rev-vdW-DF2 run on CCC on the θ-CuAl2(101) surface terminated by Al and Cu (remark: the surface itself rearranges) finished: shortest C–Al bond length between adsorbate and surface = 1.96 Å, shortest C–Cu bond length between adsorbate and surface = 2.10 Å, longest C-C bond length in the adsorbate = 1.37 Å